{"formula": "TaMo₃S₄Se₄", "case": "sheet", "xc": "DFT (r2SCAN)", "electronic density of states near the Fermi level (within about 0.4 eV) [states/eV per atom]": 0.303}
{"formula": "Sn₃Ge₁₁", "sg": "R3m, no. 160", "case": "In(Sn) defect (site 2 of 3), 1 in 9", "xc": "BEEF-vdW", "electronic density of states near the Fermi level (within about 0.4 eV) [states/eV per atom]": 0.108}
{"formula": "Sc6Te5BrS6", "sg": "P-1", "case": "far pair", "xc": "r2SCAN+D3(BJ)-ATM", "electronic density of states near the Fermi level (within about 0.4 eV) [states/eV per atom]": 0.272}
{"formula": "Y₄PSe₂S", "sg": "P2/m, no. 10", "case": "Br(S) defect, 1 in 4", "xc": "DFT-PBEsol", "electronic density of states near the Fermi level (within about 0.4 eV) [states/eV per atom]": 0.393}
{"formula": "Ta₂W₃C₅", "sg": "Amm2, no. 38", "xc": "hybrid DFT (HSE06)", "electronic density of states near the Fermi level (within about 0.4 eV) [states/eV per atom]": 0.410}
{"formula": "TaNb₂MoS₈", "sg": "Pmm2, no. 25", "case": "neutral Nbᵢ defect, 24-atom cell", "xc": "optB88-vdW", "electronic density of states near the Fermi level (within about 0.4 eV) [states/eV per atom]": 0.236}
{"formula": "NiPtAl₂O₈", "sg": "Pmmm, no. 47", "xc": "DFT (r2SCAN)", "electronic density of states near the Fermi level (within about 0.4 eV) [states/eV per atom]": 0.476}
{"formula": "Ti₃NbMn₄", "sg": "Pmmm, no. 47", "case": "W(Ti) defect (14-fold site), 1 in 12", "xc": "hybrid DFT (HSE06)", "electronic density of states near the Fermi level (within about 0.4 eV) [states/eV per atom]": 0.755}
{"formula": "SrPd₁₂", "sg": "Immm, no. 71", "xc": "DFT (r2SCAN)", "electronic density of states near the Fermi level (within about 0.4 eV) [states/eV per atom]": 1.309}
{"formula": "Ti₃WAl₂", "sg": "P4/mmm, no. 123", "xc": "DFT (LDA)", "electronic density of states near the Fermi level (within about 0.4 eV) [states/eV per atom]": 0.759}
{"formula": "Sc₃HfPt₁₂", "sg": "P4/mmm, no. 123", "case": "neutral V(Sc) defect (site 1 of 2), 32-atom cell", "xc": "DFT-PBEsol", "electronic density of states near the Fermi level (within about 0.4 eV) [states/eV per atom]": 0.643}
{"formula": "RuAl₅", "sg": "I4/mcm, no. 140", "case": "neutral Alᵢ defect, 24-atom cell", "xc": "hybrid DFT (HSE06)", "electronic density of states near the Fermi level (within about 0.4 eV) [states/eV per atom]": 0.323}
{"formula": "1T-VS2", "sg": "P-3m1", "case": "Pb substituting for V, 1 in 9", "xc": "BEEF-vdW", "electronic density of states near the Fermi level (within about 0.4 eV) [states/eV per atom]": 0.557, "degree of spin polarisation around EF [%]": 47.45, "net spin magnetisation per cell [μ_B]": 7.598, "maximum spin magnetic moment on a single atom [μ_B]": 1.332}
{"formula": "Ta₅CN₄", "sg": "P-6m2, no. 187", "case": "P(N) defect (site 2 of 2), 1 in 16", "xc": "rev-vdW-DF2", "electronic density of states near the Fermi level (within about 0.4 eV) [states/eV per atom]": 0.312}
{"formula": "TaNbMoRh", "sg": "F-43m, no. 216", "case": "Ir(Rh) defect, 1 in 8", "xc": "HSE12s", "electronic density of states near the Fermi level (within about 0.4 eV) [states/eV per atom]": 0.733}
{"formula": "WCo₂Ni", "sg": "I-4m2, no. 119", "xc": "BEEF-vdW", "electronic density of states near the Fermi level (within about 0.4 eV) [states/eV per atom]": 1.014, "degree of spin polarisation around EF [%]": -34.75, "maximum spin magnetic moment on a single atom [μ_B]": 0.757}
{"formula": "CaLa2Ir", "sg": "R3m", "xc": "LAK", "electronic density of states near the Fermi level (within about 0.4 eV) [states/eV per atom]": 0.927}
{"formula": "Ca₃Pt₄Zn₇", "sg": "P-1, no. 2", "case": "Cd(Ca) defect (18-fold site), 1 in 6", "xc": "DFT (r2SCAN)", "electronic density of states near the Fermi level (within about 0.4 eV) [states/eV per atom]": 0.362}
{"formula": "BaYB₁₂", "sg": "P4/mmm, no. 123", "case": "neutral V(B) defect (site 1 of 3), 28-atom cell", "xc": "DFT (r2SCAN)", "electronic density of states near the Fermi level (within about 0.4 eV) [states/eV per atom]": 0.174}
{"formula": "Ta4Ti3C7", "sg": "R3m", "xc": "SG4", "electronic density of states near the Fermi level (within about 0.4 eV) [states/eV per atom]": 0.292}
{"formula": "Rh2Pd7", "sg": "P-31m", "case": "neutral Rh-on-Pd antisite (next to 6 Pd and 6 Rh), 27-atom cell", "xc": "hybrid DFT (HSE06)", "electronic density of states near the Fermi level (within about 0.4 eV) [states/eV per atom]": 1.219}
{"formula": "Ta₃Cr", "sg": "P4/mmm, no. 123", "case": "neutral V(Ta) defect (13-fold site), 32-atom cell", "xc": "DFT-PBEsol", "electronic density of states near the Fermi level (within about 0.4 eV) [states/eV per atom]": 1.164}
{"formula": "Mg₅Pt₂", "sg": "P-1, no. 2", "xc": "r2SCAN-L", "electronic density of states near the Fermi level (within about 0.4 eV) [states/eV per atom]": 0.368}
{"formula": "Ga₂GeBi", "sg": "I-42d, no. 122", "xc": "DFT-PBEsol", "electronic density of states near the Fermi level (within about 0.4 eV) [states/eV per atom]": 0.479}